Simulation summary

Task: estimate the Boltzmann equation in r²SCAN+U result for Ruddlesden-Popper Sr3Fe2O6 (I4/mmm).
Answer: relative contribution of phonon coherences to the lattice thermal conductivity at 300 K (BTE, r2SCAN+U) 8.33 % and mean relative phonon linewidth at 300 K (BTE, r2SCAN+U) 2.75 %